Calculated properties

At the DFT (r2SCAN) level, Pt_Si in Ni3Si (trinickel silicide) (Pm-3m) shows a Bader charge of Pt of -0.62 e, a magnetic moment of Pt of 0.3 μB, a relaxation volume of 6.9 Å³ and a shortest Pt-Ni distance of 2.52 Å.